DFT results

We ran r²SCAN on monoclinic LiNa3O4Pt (Cm) and found that its density is 4.899 g/cm³, its mean distance to the nearest neighbour is 2.029 Å, its lattice constant a is 9.840 Å, its lattice constant b is 4.519 Å, its lattice constant c is 7.032 Å and its β of the conventional cell is 133.4 °.
When orthorhombic BiSc3Te3Y (Amm2) is calculated with r²SCAN, the density is 6.277 g/cm³, the mean distance to the nearest neighbour is 2.967 Å, the lattice constant a is 4.242 Å, the lattice constant b is 11.98 Å, the lattice constant c is 8.489 Å and the mean distance from Sc to its 6 nearest neighbours is 2.980 Å.
When tetragonal Cu4MoSe8W (I-4m2) is calculated with r2SCAN+rVV10, the density is 5.790 g/cm³, the mean distance to the nearest neighbour is 2.375 Å, the lattice constant a is 7.799 Å, the lattice constant c is 10.99 Å, the mean distance from Mo to its 4 nearest neighbours is 2.364 Å and the mean distance from W to its 4 nearest neighbours is 2.365 Å.
We ran PBEsol on monoclinic Au3In3S3Se2Te (Cm) and found that its density is 6.812 g/cm³, its mean distance to the nearest neighbour is 2.551 Å, its lattice constant a is 7.443 Å, its lattice constant b is 12.90 Å, its lattice constant c is 7.137 Å and its β of the conventional cell is 110.4 °.
We ran HSE06 on K2Zn2ScInCl12 (C2) and found that its density is 2.583 g/cm³, its mean distance to the nearest neighbour is 2.559 Å, its lattice constant a is 15.43 Å, its lattice constant b is 11.24 Å, its lattice constant c is 6.488 Å and its β of the conventional cell is 114.9 °.
When La3Pt4Ga4 (Immm) is calculated with PBEsol, the density is 10.79 g/cm³, the mean distance to the nearest neighbour is 2.702 Å, the lattice constant a is 4.019 Å, the lattice constant b is 4.333 Å, the lattice constant c is 26.08 Å and the mean distance from Pt to its 3 nearest neighbours is 2.524 Å.
When orthorhombic HfMg3Ni3Zr2 (Amm2) is calculated with r²SCAN, the density is 6.586 g/cm³, the mean distance to the nearest neighbour is 2.629 Å, the lattice constant a is 3.508 Å, the lattice constant b is 12.27 Å, the lattice constant c is 7.145 Å and the mean distance from Zr to its 11 nearest neighbours is 2.950 Å.
When monoclinic As3BiCl4Te4 (Cm) is calculated with HSE06+D3, the density is 5.232 g/cm³, the mean distance to the nearest neighbour is 2.722 Å, the lattice constant a is 26.32 Å, the lattice constant b is 3.953 Å, the lattice constant c is 6.848 Å and the β of the conventional cell is 104.7 °.
When tetragonal Au2Nb5Zr (P-4m2) is calculated with r²SCAN, the density is 10.82 g/cm³, the mean distance to the nearest neighbour is 2.697 Å, the lattice constant a is 5.251 Å, the lattice constant c is 5.288 Å, the mean distance from Nb to its 14 nearest neighbours is 3.058 Å and the mean distance from Zr to its 14 nearest neighbours is 3.068 Å.
We ran r²SCAN on tetragonal As4BaCd2Cs4Sr (I-42m) and found that its density is 4.768 g/cm³, its mean distance to the nearest neighbour is 3.282 Å, its lattice constant a is 7.224 Å, its lattice constant c is 17.10 Å, its mean distance from Sr to its 4 nearest neighbours is 2.997 Å and its mean distance from Ba to its 4 nearest neighbours is 3.105 Å.
When Rb2MoWCl12 (R-3m) is calculated with r²SCAN, the density is 3.219 g/cm³, the mean distance to the nearest neighbour is 2.475 Å, the lattice constant a is 9.535 Å, the lattice constant c is 17.22 Å, the mean distance from W to its 6 nearest neighbours is 2.320 Å and the mean distance from Mo to its 6 nearest neighbours is 2.349 Å.
When Y3Sc3P2As3Sb (Cm) is calculated with r²SCAN, the density is 4.894 g/cm³, the mean distance to the nearest neighbour is 2.756 Å, the lattice constant a is 17.45 Å, the lattice constant b is 4.013 Å, the lattice constant c is 8.060 Å and the β of the conventional cell is 103.2 °.
We ran HSE06 on rhombohedral B3BaLiN6Sr3 (R-3m) and found that its density is 4.061 g/cm³, its mean distance to the nearest neighbour is 1.813 Å, its lattice constant a is 10.47 Å, its lattice constant c is 6.761 Å, its mean distance from Sr to its 6 nearest neighbours is 2.682 Å and its mean distance from Ba to its 6 nearest neighbours is 2.851 Å.
We ran r²SCAN on SrCo5P2 (Immm) and found that its density is 7.117 g/cm³, its mean distance to the nearest neighbour is 2.283 Å, its lattice constant a is 3.578 Å, its lattice constant b is 6.381 Å, its lattice constant c is 9.079 Å and its mean distance from Co to its nearest neighbour is 2.200 Å.
When orthorhombic FeNb3Ni (Fmmm) is calculated with r²SCAN, the density is 8.375 g/cm³, the mean distance to the nearest neighbour is 2.448 Å, the lattice constant a is 5.209 Å, the lattice constant b is 8.588 Å, the lattice constant c is 13.94 Å and the mean distance from Ni to its nearest neighbour is 2.205 Å.
We ran r²SCAN on tetragonal BaNb3O6Ta (I4/mmm) and found that its density is 7.994 g/cm³, its mean distance to the nearest neighbour is 2.157 Å, its lattice constant a is 5.920 Å, its lattice constant c is 16.43 Å, its mean distance from Nb to its 4 nearest neighbours is 2.108 Å and its mean distance from Ta to its 4 nearest neighbours is 2.080 Å.
When orthorhombic InMn3Ti5 (Imm2) is calculated with PBEsol, the density is 6.598 g/cm³, the mean distance to the nearest neighbour is 2.471 Å, the lattice constant a is 3.038 Å, the lattice constant b is 9.008 Å, the lattice constant c is 9.545 Å and the mean distance from Ti to its 12 nearest neighbours is 2.793 Å.
When monoclinic N4NbO4Ta3 (C2) is calculated with r²SCAN, the density is 7.952 g/cm³, the mean distance to the nearest neighbour is 1.949 Å, the lattice constant a is 5.537 Å, the lattice constant b is 10.30 Å, the lattice constant c is 5.537 Å and the β of the conventional cell is 90.19 °.
We ran r²SCAN on Mg2HfTiP3N (C2/m) and found that its density is 4.783 g/cm³, its mean distance to the nearest neighbour is 2.430 Å, its lattice constant a is 12.19 Å, its lattice constant b is 7.070 Å, its lattice constant c is 7.400 Å and its β of the conventional cell is 123.7 °.
We ran r²SCAN on tetragonal BaCo4La2O10Sr (I4/mmm) (remark: doubtful: the cells may be in different spin or electronic states, so their differences needn't come from the stated change) and found that its density is 6.335 g/cm³, its mean distance to the nearest neighbour is 2.120 Å, its lattice constant a is 5.538 Å, its lattice constant c is 15.36 Å, its mean distance from Ba to its 12 nearest neighbours is 2.931 Å and its mean distance from Sr to its 12 nearest neighbours is 2.916 Å.
When monoclinic Cd4Mg2S5Te (Cm) is calculated with HSE06, the density is 4.162 g/cm³, the mean distance to the nearest neighbour is 2.519 Å, the lattice constant a is 21.74 Å, the lattice constant b is 4.201 Å, the lattice constant c is 7.285 Å and the β of the conventional cell is 109.5 °.
We ran PBEsol on Cs2RbIn9 (I-4m2) and found that its density is 5.543 g/cm³, its mean distance to the nearest neighbour is 3.142 Å, its lattice constant a is 7.072 Å, its lattice constant c is 16.59 Å, its mean distance from Cs to its 16 nearest neighbours is 4.155 Å and its mean distance from Rb to its 16 nearest neighbours is 4.110 Å.
We ran r2SCAN+rVV10 on monoclinic PtSe6SnZr (Cm) and found that its density is 6.642 g/cm³, its mean distance to the nearest neighbour is 2.592 Å, its lattice constant a is 18.97 Å, its lattice constant b is 3.782 Å, its lattice constant c is 6.126 Å and its β of the conventional cell is 90.57 °.
We ran r²SCAN on orthorhombic Ag2Al4Cu3 (Imm2) and found that its density is 6.635 g/cm³, its mean distance to the nearest neighbour is 2.636 Å, its lattice constant a is 3.852 Å, its lattice constant b is 8.201 Å, its lattice constant c is 8.149 Å and its mean distance from Cu to its 12 nearest neighbours is 2.698 Å.